Simulation summary

According to RPBE//rev-vdW-DF2, RuOF adsorbed on Ru(0001) (remark: the same calculation in rev-vdW-DF2 missed its lab check) has an adsorption energy (negative if bound) of -3.94 eV and a formation energy (against Ru(s), HF(g), H2O(g) and H2(g)) of 0.77 eV. At the r2SCAN+rVV10//rev-vdW-DF2 level, Al(iPr-amd)Cl2 adsorbed on Al/Co-terminated CoAl(110) (iPr-amd: N,N'-diisopropylacetamidinate) (remark: the same calculation in rev-vdW-DF2 missed its lab check; the program warned about an electronic state; the slab's lower magnetic state isn't used) shows an adsorption energy (negative if bound) of -1.95 eV and a formation energy (against Al(s), CH4(g), NH3(g), HCl(g) and H2(g)) of 1.81 eV. At the HSE06-D3//r2SCAN+rVV10 level, CO2 adsorbed on hydroxylated wurtzite ZnO(10-10), with 3.0 terminal OH, 3.0 bridging OH and 3.0 H2O per nm² (coverage 0.75 per nm², intact) (remark: not checked against measurements; at best metastable, as a reacted form is lower in r2SCAN+rVV10) shows an adsorption energy (negative if bound) of -0.31 eV. At the RPBE-D3//r2SCAN+rVV10 level, iPrOH adsorbed on amorphous Si3N4 with 4.3 NH2 and 4.3 NH per nm² (coverage 0.86 per nm², intact) (remark: not checked against measurements; one small patch, and a learned potential made the glass; the surface is metastable, as it has a lower form) shows an adsorption energy (negative if bound) of -0.85 eV. At the r2SCAN+rVV10//rev-vdW-DF2 level, Ir(acac)(CO)2 adsorbed on Ir(211) (acac: acetylacetonate) (remark: the same calculation in rev-vdW-DF2 missed its lab check) shows an adsorption energy (negative if bound) of -5.10 eV and a formation energy (against Ir(s), CH4(g), H2O(g) and H2(g)) of 5.91 eV. At the ωB97M-V//r2SCAN+rVV10 level, pyridine adsorbed on fluorinated monoclinic ZrO2(-111), with 18.0 F per nm² (coverage 0.75 per nm², intact) (remark: not checked against measurements; the surface is metastable, as it has a lower form; a bond of the surface opens) shows an adsorption energy (negative if bound) of -1.43 eV. At the rev-vdW-DF2 level, adsorbed Si(CH3)3(OC(CH3)(CHC(CH3)(O))) on nickel (111) (remark: this method missed its lab check) shows an adsorption energy (negative if bound) of -1.93 eV and a formation energy (against CH4(g), H2O(g), SiH4(g) and H2(g)) of 3.77 eV. At the rev-vdW-DF2//r2SCAN+rVV10 level, RuO4 adsorbed on hydroxylated bixbyite Y2O3(111), with 3.1 bridging OH per nm² (coverage 0.52 per nm², intact) (remark: not checked against measurements; the gap nearly closes, so it's sensitive to the cell and method) shows an adsorption energy (negative if bound) of -1.31 eV. At the HSE06-D3//r2SCAN+rVV10 level, Hf(NMe2)4 adsorbed on bare Ge(100), with buckled dimers (p(2×2)) (coverage 0.78 per nm², intact) (remark: the same calculation in r2SCAN+rVV10 missed its lab check) shows an adsorption energy (negative if bound) of -2.95 eV. At the rev-vdW-DF2 level, AlH2(CH3) adspecies on the Al termination of Al3Ta(110) (remark: this method missed its lab check) shows an adsorption energy (negative if bound) of -2.18 eV and a formation energy (against Al(s), CH4(g) and H2(g)) of -0.60 eV. According to rev-vdW-DF2, Pd(acac)2 adsorbed on the clean Cu(111) surface (coverage 0.67 per nm², intact) (remark: the same calculation in r2SCAN+rVV10 missed its lab check) has an adsorption energy (negative if bound) of -1.47 eV. At the HSE06-D3//r2SCAN+rVV10 level, atomic Cl adsorbed on α-cristobalite SiO2(101) with 4.9 single silanols per nm² (coverage 0.61 per nm²) (remark: the same calculation in r2SCAN+rVV10 missed its lab check) shows an adsorption energy (negative if bound) of -0.39 eV and an adsorption energy (against half a free Cl2 molecule) of 0.93 eV. At the RPBE//rev-vdW-DF2 level, Mo(CO)6 on β-Mo2N(001) with both Mo and N atoms in the terminating layer (remark: the same calculation in rev-vdW-DF2 missed its lab check) shows an adsorption energy (negative if bound) of -0.92 eV and a formation energy (against Mo(s), CH4(g), H2O(g) and H2(g)) of 10.84 eV. At the vdW-DF2 level, MoCl5 on a distorted clean cubic TaN(100) surface (coverage 0.65 per nm², intact) (remark: the same calculation in r2SCAN+rVV10 missed its lab check; the thin slab distorts; the surface is metastable, as it has a lower form) shows an adsorption energy (negative if bound) of -6.16 eV. At the HSE06-D3//r2SCAN+rVV10 level, CO on hydroxylated β-Ga2O3(010) (5.8 terminal and 5.8 bridging OH per nm²) (coverage 0.73 per nm², intact) (remark: not checked against measurements) shows an adsorption energy (negative if bound) of -0.26 eV. According to HSE06-D3//r2SCAN+rVV10, the N2/monoclinic HfO2(-111) adsorption system, bare surface (coverage 0.76 per nm², intact) has an adsorption energy (negative if bound) of -0.36 eV. According to ωB97M-V//r2SCAN+rVV10, ClF3 on defective single-layer MoS2 (unsupported), with 1 in 16 S sites of the top S layer vacant (coverage 0.72 per nm², intact) (remark: not checked against measurements; at best metastable, as a reacted form is lower in r2SCAN+rVV10) has an adsorption energy (negative if bound) of -0.21 eV. At the rev-vdW-DF2 level, the AlH3 adsorbate on the Al/Ir-terminated IrAl(110) facet (remark: this method missed its lab check; a bond is so stretched that an adsorbate may be little more than its pieces) shows an adsorption energy (negative if bound) of -3.73 eV and a formation energy (against Al(s) and H2(g)) of -2.34 eV. At the rev-vdW-DF2//r2SCAN+rVV10 level, adsorbed H2S on unpassivated Si(100) with a p(2×2) buckled-dimer reconstruction (coverage 0.85 per nm², intact) (remark: the same calculation in r2SCAN+rVV10 missed its lab check; at best metastable, as a reacted form is lower in r2SCAN+rVV10) shows an adsorption energy (negative if bound) of -0.92 eV. At the RPA+rSE@PBEsol//r2SCAN+rVV10 level, HBr-adsorbed hydroxylated anatase TiO2 (001) surface, 4.7 terminal OH groups/nm² (coverage 0.78 per nm², intact) (remark: not checked against measurements; the real surface's reconstruction is left out; at best metastable, as a reacted form is lower in r2SCAN+rVV10) shows an adsorption energy (negative if bound) of -0.38 eV. According to rev-vdW-DF2, SiF3CH3 adspecies on the Si termination of NbSi2(10-12) (remark: this method missed its lab check) has an adsorption energy (negative if bound) of -0.31 eV and a formation energy (against CH4(g), SiH4(g), HF(g) and H2(g)) of -4.17 eV. According to ωB97M-V//r2SCAN+rVV10, Si(NMe2)4 adsorbed on hydroxylated α-Al2O3(0001), with 15.3 bridging OH per nm² (coverage 0.73 per nm², intact) (remark: not checked against measurements) has an adsorption energy (negative if bound) of -0.95 eV. At the RPBE//rev-vdW-DF2 level, Cl(ads) on MoSi2(112) (tetragonal, Si termination, Si precoverage 7.3 nm⁻²) (1.24 nm² cell) (remark: the same calculation in rev-vdW-DF2 missed its lab check on clean surfaces; the surface itself rearranges; the layer rearranges into a lower form than its reference; the search may have missed a lower arrangement of the layer) shows an adsorption energy (negative if bound) of -3.21 eV and a change in adsorption energy from the clean surface (positive if weaker) of 0.24 eV. At the RPBE//rev-vdW-DF2 level, CO2 on C/Mo(110) at an C precoverage of 5.3 atoms/nm² (1.12 nm² cell) (remark: the same calculation in rev-vdW-DF2 missed its lab check on clean surfaces; the surface itself rearranges; the layer has a lower arrangement that the search missed) shows an adsorption energy (negative if bound) of -1.43 eV and a change in adsorption energy from the clean surface (positive if weaker) of -0.85 eV. According to vdW-DF2, HF adsorbed on the clean Si-Co-Si-terminated CoSi2(111) surface (coverage 0.91 per nm², intact) (remark: not checked against measurements) has an adsorption energy (negative if bound) of -0.19 eV. At the r2SCAN+rVV10 level, HfF4 adsorbed on an amorphous Si2N2O surface terminated with 1.7 NH2, 3.4 OH and 3.4 NH groups per nm² (coverage 0.85 per nm², intact) (remark: not checked against measurements; one small patch, and a learned potential made the glass; the surface is metastable, as it has a lower form) shows an adsorption energy (negative if bound) of -1.91 eV. According to ωB97M-V//r2SCAN+rVV10, pyridine adsorbed on bare amorphous InGaZnO4 (coverage 0.86 per nm², intact) (remark: not checked against measurements; one small patch, and a learned potential made the glass) has an adsorption energy (negative if bound) of -1.92 eV. At the HSE06-D3//r2SCAN+rVV10 level, HF at the OH-terminated 4H-SiC(0001) surface, one OH per topmost Si (coverage 1.02 per nm², intact) (remark: not checked against measurements; an idealized termination) shows an adsorption energy (negative if bound) of -0.47 eV. According to rev-vdW-DF2//r2SCAN+rVV10, RuO4/graphene (freestanding) (coverage 0.77 per nm², intact) (remark: not checked against measurements) has an adsorption energy (negative if bound) of -0.43 eV. At the rev-vdW-DF2 level, SiH2I2 adsorbed on Si-terminated ZrSi2(021) (axes c < a < b) (remark: this method missed its lab check; some starts fell apart, so it may be short-lived) shows an adsorption energy (negative if bound) of -0.70 eV and a formation energy (against HI(g), SiH4(g) and H2(g)) of -2.03 eV. At the optB88-vdW//rev-vdW-DF2 level, Al(acac)Cl2 adsorbed on Al/Ni-terminated NiAl(110) (acac: acetylacetonate) (remark: the same calculation in rev-vdW-DF2 missed its lab check) shows an adsorption energy (negative if bound) of -1.13 eV and a formation energy (against Al(s), CH4(g), H2O(g), HCl(g) and H2(g)) of -0.46 eV. At the ωB97M-V//r2SCAN+rVV10 level, TiCl4 adsorbate on an AlN(10-10) slab whose top Al each carry one F and whose top N each carry one H (coverage 1.08 per nm², intact) (remark: not checked against measurements) shows an adsorption energy (negative if bound) of -0.89 eV.